1. Cd₃HgS₄ (P-43m): r2SCAN+rVV10 density ρ 5.50 g cm⁻³, energy relative to competing phases 15 meV/atom, cohesive energy per atom 2.75 eV atom⁻¹
2. L21 AlHfNi₂: DFT-PBEsol density ρ 9.82 g cm⁻³, energy relative to competing phases 14 meV/atom, DOS at the Fermi level 0.70 per eV per atom
3. Ni₅P₄O₁₆ (P-1): DFT-r2SCAN density ρ 3.97 g cm⁻³, energy relative to competing phases 45 meV/atom, cohesive energy per atom 5.11 eV atom⁻¹
4. InVTi₂ (Cmcm): r2SCAN+rVV10 density ρ 6.23 g cm⁻³, energy relative to competing phases 24 meV/atom, cohesive energy per atom 4.53 eV atom⁻¹, DOS at the Fermi level 0.34 per eV per atom